HSE06 on r2SCAN geometries gives a Ga atom (bonded to 4 O; 3.74 Å from the defect) at an O vacancy holding one H (charge +1; as H on metal; the missing O was bonded to 3 In; nearest metals In at 2.1 Å, In at 2.1 Å, In at 2.2 Å, Zn at 2.9 Å and Ga at 3.4 Å) in amorphous InGaZnO4 cooled from the melt at 3 K/ps (remark: such values missed their lab check; a learned potential made the glass) a C_Q(⁷¹Ga) of 25.4 MHz.